formula & case & method & remark & ground-state IAO charge of S [e] \\
\hline
amorphous InGa3Zn2O8 capped with amorphous Al2O3 & added S atom (bonded to 2 Al at 2.26 to 2.28 Å, 1 Ga at 2.47 Å and 1 In at 2.87 Å; 0.6 Å into the amorphous Al2O3 from the interface) at an O vacancy with added S (charge 0; 0.6 Å into the amorphous Al2O3 from the interface) in a stack & HSE06 & one small model of the interface; includes a wider rearrangement of the stack & -0.35 \\